Calculated properties

Calculations on Ag migration by the interstitial mechanism in Ti (P63/mmc) with r²SCAN (remark: not checked against measurements; activation energies built on it missed their lab check) yield a migration barrier within the (001) plane of 0.63 eV and a migration barrier for purely interstitial diffusion, without occupying a host lattice site of 0.28 eV.

Calculations on diffusion of the interstitial C along the Σ3 (111)[1-10] symmetric tilt grain boundary in CsCl-type RuAl with RPBE (remark: not checked against measurements) yield a migration activation energy Ea,m parallel to [1-10] of 0.94 eV, a migration activation energy Ea,m parallel to [11-2] of 0.94 eV, a minimum migration barrier over directions, relative to the bulk value of -0.61 eV and a migration barrier in the easiest direction minus the bulk's, plus the segregation energy of -0.28 eV.

Calculations on Br_i diffusion in baddeleyite-type hafnium oxide (path: the lowest for long-range travel within one plane, charge +1) with r²SCAN (remark: not checked against measurements) yield an Em of 1.71 eV.

With r²SCAN, we obtain for a native Cu interstitial (Cu_i) in Al3Cu2 (P-3m1, trigonal) (remark: this method missed its lab check on diffusion in compounds) a migration barrier in the basal plane of 1.31 eV and a basal-plane diffusion activation energy Q, E_f + Em, stoichiometric composition at 300 °C of 1.72 eV.

With RPBE on r2SCAN geometries, we obtain for vacancy-mediated migration of Pd in scandium trialuminide (Pm-3m, cubic) (substitutional on the Al site, paired with V_Al) (remark: not checked against measurements; activation energies built on it missed their lab check) a barrier to long-range 3D migration of 1.16 eV and an E_saddle,max (solute hops) − E_min (solute–vacancy pair) of 1.16 eV.

Calculations on the Si vacancy on Si/Zr-terminated CrB-type ZrSi(111) (ideal cut, lowest-energy termination) with PBEsol (remark: the same calculation in r2SCAN missed its lab check on pure metals' adatoms) yield a barrier height for migration along the [1-10] direction of 3.15 eV, a diffusion activation energy parallel to [1-10], including the defect formation energy, for the stoichiometric crystal at 300 °C of 5.26 eV, a hopping barrier across [1-10] of 3.33 eV and an activation energy for diffusion perpendicular to [1-10] (formation + migration), stoichiometric crystal at 300 °C of 5.44 eV.

Calculations on vacancy-mediated migration of Al in titanium diboride (P6/mmm, hexagonal) (substitutional on the Ti site, paired with V_Ti) with optB86b-vdW on r2SCAN geometries (remark: not checked against measurements; activation energies built on it missed their lab check) yield a migration barrier within the (001) plane of 5.56 eV, an upper bound on the migration barrier for three-dimensional diffusion of 8.67 eV and an E_saddle,max (solute hops) − E_min (solute–vacancy pair) of 1.85 eV.

Calculations on a single osmium atom adsorbed on the aluminum-terminated (111) face of OsAl in the CsCl structure (ideal surface with the energetically preferred termination) with r²SCAN (remark: this method missed its lab check on pure metals' adatoms; uses lower magnetic states in which it wasn't relaxed; this ideal face wouldn't be stable in equilibrium) yield an activation energy for migration of 1.65 eV.

With HSE06, we obtain for B migration by the interstitial mechanism in wurtzite ZnO (P63mc) (path: the lowest for long-range travel within one plane, charge +3) (remark: not checked against measurements) an Em of 1.33 eV, a migration volume (positive if pressure raises the barrier) of -2.5 Å³, a strain derivative of the migration barrier for biaxial strain in the (001) plane (tensile positive) of 64 meV/%, a lower limit over orientations of the slope of hopping barrier versus tensile strain, uniaxial loading along [100] of 10 meV/% and a max. dE_m/dε over orientations (uniaxial stress ∥ [100], tensile ε > 0) of 31 meV/%.

With PBEsol, we obtain for P migration by the vacancy mechanism in zinc-blende GaAs (F-43m) (path: the lowest for long-range travel, on As's site, paired with a vacancy of As, charge -1) an Em of 2.09 eV.

Calculations on Ag_i diffusion in ditungsten carbide (P-31m, trigonal) with optB86b-vdW on r2SCAN geometries (remark: not checked against measurements) yield a migration barrier within the (001) plane of 1.55 eV, an upper bound on the migration barrier for three-dimensional diffusion of 3.50 eV and a transition-state solution energy of Ag, highest saddle, vs. elemental bulk Ag of 7.33 eV.

Calculations on Nb vacancy in NbSi2 (P6222) with r²SCAN (remark: this method missed its lab check on diffusion in compounds; a lower path may exist) yield a migration barrier in the basal plane of 4.73 eV, a basal-plane diffusion activation energy Q, E_f + Em, stoichiometric composition at 300 °C of 7.14 eV, a c-axis migration barrier of 4.73 eV and an activation energy for diffusion along c (formation + migration), stoichiometric crystal at 300 °C of 7.14 eV.